{"compound": "monoclinic BaN₄WZr", "space_group": "P2₁/m, No. 11", "system": "W_Zr× center, 28-atom supercell, elemental reference states", "method": "rev-vdW-DF2", "remark": "doubtful: it includes the strain energy of another functional's geometry", "energy of formation [eV]": 4.8}
{"compound": "tetragonal HfNb₂Sn₂Zr", "space_group": "I4mm, No. 107", "system": "V_Hf× center, 30-atom supercell, elemental reference states", "method": "PET-MAD-S 1.6 (machine-learned potential)", "energy of formation [eV]": 2.7}
{"compound": "trigonal IrTe₂Zr₆", "space_group": "P31m, No. 157", "system": "Ir_Te× center, 27-atom supercell, elemental reference states", "method": "LDA", "remark": "doubtful: it includes the strain energy of another functional's geometry", "energy of formation [eV]": 1.2}
{"compound": "trigonal Al₈Cu₂MoW", "space_group": "P312, No. 149", "system": "Mo_Cu× center (next to 9 Al and 3 W), 36-atom supercell, elemental reference states", "method": "PET-OMAD-S (machine-learned potential)", "energy of formation [eV]": -0.9}
{"compound": "triclinic Ge₈S₃SeTe₄", "space_group": "P1, No. 1", "system": "Fᵢ× center, 32-atom supercell, elemental reference states", "method": "PET-MAD-S 1.6 (machine-learned potential)", "remark": "doubtful: it relaxed to a cell whose proportions differ from the given one's by over 8%", "energy of formation [eV]": -2.9}
{"compound": "tetragonal Ca₂CoNi₃P₄", "space_group": "P4̄m2, No. 115", "system": "V_Ca× center, 40-atom supercell, elemental reference states", "method": "r2SCAN", "energy of formation [eV]": 3.6}
{"compound": "In4Ga4As3Sb5", "space_group": "P1", "system": "neutral Ga vacancy (site 2 of 4), 32-atom cell, from the pure elements", "method": "r2SCAN+rVV10", "remark": "doubtful", "energy of formation [eV]": 2.5}
{"compound": "orthorhombic As₂GeRb₂", "space_group": "Ibam, No. 72", "system": "Rbᵢ× center, 30-atom supercell, elemental reference states", "method": "r2SCAN", "energy of formation [eV]": 1.0}
{"compound": "triclinic AlAs₇Ga₃In₃", "space_group": "P1, No. 1", "system": "V_As× center (site 4 of 7), 28-atom supercell, elemental reference states", "method": "MACE-MPA-0 (machine-learned potential)", "energy of formation [eV]": 2.4}
{"compound": "Sr3GaO", "space_group": "Pm-3m", "system": "neutral Ga vacancy, 40-atom cell, from the pure elements", "method": "TM", "remark": "doubtful: it includes the strain energy of another functional's geometry", "energy of formation [eV]": 1.2}
{"compound": "hexagonal AlNV₂", "space_group": "P6₃/mmc, No. 194", "system": "v_V× center, 32-atom supercell, elemental reference states", "method": "PBEsol", "energy of formation [eV]": 2.0}
{"compound": "triclinic B₂CS₃Zr₆", "space_group": "P1̄, No. 2", "system": "Hᵢ× center, 36-atom supercell, elemental reference states", "method": "OFR2", "remark": "doubtful: it includes the strain energy of another functional's geometry", "energy of formation [eV]": 0.2}
{"compound": "monoclinic NbS₃TeW", "space_group": "Pm, No. 6", "system": "Nb_W× center, 36-atom supercell, elemental reference states", "method": "r2SCAN+SOC", "remark": "doubtful: it includes the strain energy of another functional's geometry", "energy of formation [eV]": -1.1}
{"compound": "tetragonal Mo₂PtTi₃", "space_group": "P4/mmm, No. 123", "system": "Pt_Mo× center, 24-atom supercell, elemental reference states", "method": "PBEsol", "energy of formation [eV]": -2.2}
{"compound": "hexagonal As₄Hf₃Sr", "space_group": "P6₃/mmc, No. 194", "system": "V_As× center (next to 3 Hf and 3 Sr), 48-atom supercell, elemental reference states", "method": "HSE06", "remark": "doubtful: it includes the strain energy of another functional's geometry", "energy of formation [eV]": 3.3}
{"compound": "tetragonal Ca₄InSb", "space_group": "P4/mmm, No. 123", "system": "V_In× center, 24-atom supercell, elemental reference states", "method": "SevenNet-0 (machine-learned potential)", "energy of formation [eV]": 1.7}
{"compound": "monoclinic NbPt₇", "space_group": "C2/m, No. 12", "system": "Nb_Pt× center (next to 2 Nb and 10 Pt), Pt-rich environment, 32 atoms per supercell", "method": "BEEF-vdW", "remark": "doubtful: it includes the strain energy of another functional's geometry", "energy of formation [eV]": 1.8}
{"compound": "monoclinic CoScSi₂Zr", "space_group": "C2/m, No. 12", "system": "Co_Zr× center, 30-atom supercell, elemental reference states", "method": "optB88-vdW", "remark": "doubtful: it includes the strain energy of another functional's geometry", "energy of formation [eV]": 2.7}
{"compound": "trigonal PtSe₈SnZr₂", "space_group": "P3m1, No. 156", "system": "Pt_Zr× center (site 1 of 2), 36-atom supercell, elemental reference states", "method": "r2SCAN+D3(BJ)", "energy of formation [eV]": 4.3}
{"compound": "tetragonal Ga₂PtZr₂", "space_group": "P4/mbm, No. 127", "system": "Hᵢ× center, 30-atom supercell, elemental reference states", "method": "PET-OMAD-S (machine-learned potential)", "energy of formation [eV]": -0.6}
{"compound": "FeNi2", "space_group": "P-62m", "system": "neutral H interstitial, 27-atom cell, Fe-rich", "method": "MACE-MPA-0 (machine-learned potential)", "energy of formation [eV]": 0.0}
{"compound": "rhombohedral BiCa₂O₆Sb", "space_group": "R3, No. 146", "system": "Ca_Sb× center, 40-atom supercell, elemental reference states", "method": "MACE-MPA-0 (machine-learned potential)", "energy of formation [eV]": 0.1}
{"compound": "tetragonal Ca₂Pt₄Sn₃Zn", "space_group": "P4̄m2, No. 115", "system": "Znᵢ× center, 30-atom supercell, elemental reference states", "method": "HSE06", "remark": "doubtful: it includes the strain energy of another functional's geometry", "energy of formation [eV]": 1.1}
{"compound": "tetragonal CaLaRuY₂", "space_group": "P4/mmm, No. 123", "system": "V_La× center, 30-atom supercell, elemental reference states", "method": "r2SCAN", "energy of formation [eV]": 2.3}